Within MS1, CoRhAg2Te8 (C2/m) is found to have a DOS within ~0.4 eV of E_F of 0.359 states/eV per atom.

NbMnFeSn (F-43m) was studied in HSE06 hybrid DFT, where its calculated band gap E_g equals 1.02 eV.

Within DFT (PBEsol), WP (P63/mmc) (optimized from the NiAs prototype) is found to have an E_form of -0.43 eV per atom.

Within PBEsol+D3, Te4As3PCl4 (P3m1) is found to have an atomic volume of 25.5 Å3/atom.

W2MoS3Se3 (Cm) was studied in GFN1-xTB (tight binding) (remark: doubtful: it relaxed to a cell whose proportions differ from the given one's by over 8%), where its hole effective mass (harmonic mean over directions) equals 0.761 m_e.

AgNi7 (P4/mmm) was studied in PBEsol+DMFT, where its maximum PM-phase persistent d-shell moment equals 0.375 μB, its highest instantaneous on-site magnetic moment of the d electrons equals 1.044 μB and its mass enhancement factor equals 2.409.

Y3Au3Ag3Al2Ga (Imm2) (under uniaxial strain of +3.6% in the [001] direction) was studied in HSE03, where its DOS within ~0.4 eV of E_F equals 0.324 states/eV per atom, its strain energy per atom equals 3.453 meV/atom and its tension-positive uniaxial stress equals 1.410 GPa.

Within DFT-LDA, Gd3ScO (Pm-3m) (remark: not the ground state) is found to have a DOS within ~0.2 eV of E_F of 1.098 states/eV per atom, a spin polarization near E_F of -29.73 % and a largest local magnetic moment (spin contribution) of 6.935 μB.

Re2CoSn3 (Cmmm) was studied in WC, where its DOS within ~0.2 eV of E_F equals 0.856 states/eV per atom.

Within DFT-LDA, CdAl4P4S (R3m) is found to have an atomic volume of 20.7 Å3/atom.

ZnGa2SnN4 (Pmm2) was studied in optPBE-vdW, where its atomic volume equals 13.0 Å3/atom.

Within OFR2, La4SnSe3 (I4/mmm) is found to have an E_form of -1.86 eV per atom.

Within HISS, Ti4C3N (Pm-3m) is found to have a calculated band gap E_g of 0.00 eV.

Within DFT (PBEsol), MoGaN2 (P3m1) is found to have a lowest zone-centre optic mode frequency (negative when imaginary) of 120.9 cm^-1.

Within rev-vdW-DF2, ordered Hf0.5Ti0.5SeTe (P3m1) is found to have an atomic volume of 26.5 Å3/atom.

Pd4PtAg4 (I4/mmm) (-2% uniaxial strain along [001]) was studied in EAM (force field), where its lowest zone-centre optic mode frequency (negative when imaginary) equals 86.37 cm^-1.

TaAgGa2 (P4/mmm) was studied in MACE-MPA-0 (machine-learned potential), where its elastic stiffness coefficient c44 equals 61.91 GPa, its ν_H equals 0.335, its polycrystalline P-wave velocity equals 4.338 km/s, its shear sound speed (polycrystalline) equals 2.160 km/s and its Debye temperature derived from elastic moduli equals 283.4 K.

Within r2SCAN meta-GGA, ordered In0.5Al0.5Sb (P-4m2) (P = 3 GPa) is found to have a volume strain ε_V of -5.210 %.

Within r2SCAN+SOC, VCu3 (Pm-3m) is found to have a net magnetic moment μ of 0.83 Bohr magnetons per atom.

Within MACE-MPA-0 (machine-learned potential), ordered Sn0.375Ge0.375Si0.25 (P3m1) (remark: without LO-TO splitting) is found to have a maximum zone-center phonon frequency (no LO-TO splitting) of 361 cm^-1.

Ca3PdAl3Ge2 (P-62m) was studied in HSE06 hybrid DFT (remark: doubtful), where its DOS within ~0.2 eV of E_F equals 0.331 states/eV per atom.

RbKCaPbO4 (P2/m) was studied in DFT (PBEsol), where its bulk modulus B equals 73 GPa.

Within N12, SrPdTe (I41md) is found to have an atomic volume of 26.4 Å3/atom.

Within DD-PBE0, Li2ZnGeSe4 (I-42m) is found to have a calculated minimum direct band gap of 2.444 eV. As measured, Li2ZnGeSe4 (monoclinic, Pc) has a band gap of 2.5 eV (approximate value).

Within r2SCAN meta-GGA, InYTe2 (R3m) (remark: without LO-TO splitting) is found to have a maximum zone-center phonon frequency (no LO-TO splitting) of 176 cm^-1.

ordered Mg0.8Zn0.2Se (I4/m) was studied in SevenNet-l3i5 (machine-learned potential), where its E_form equals -1.05 eV per atom.

Ti2ZnGa (P4/mmm) was studied in DFT-LDA, where its atomic volume equals 14.5 Å3/atom.

Within DFT (PBEsol), AgFeI4 (I-4) (remark: not the ground state) is found to have an atomic volume of 36.8 Å3/atom.

Within r2SCAN meta-GGA, GeS2 (Pnnm) (remark: without LO-TO splitting) is found to have a maximum zone-center phonon frequency (no LO-TO splitting) of 468 cm^-1.

Within r2SCAN+D4, RbH (P63/mmc) is found to have a lowest zone-centre optic mode frequency (negative when imaginary) of 55.88 cm^-1, an average high-frequency dielectric constant of 2.687, a long-wavelength refractive index n_∞ averaged over polarisation directions of 1.639 and a Δn (n_e − n_o) of 0.015.

Within EAM (force field), tetrataenite (NiFe) ((110)-plane biaxial strain: +1.5%, cell clamped out of plane) (remark: without LO-TO splitting) is found to have a maximum zone-center phonon frequency (no LO-TO splitting) of 432 cm^-1.

Within DFT (PBEsol), ordered In0.25Al0.75P0.25As0.75 (Pmm2) (under uniaxial strain of -2% in the [010] direction) (remark: doubtful) is found to have an ε(0) of 12.4.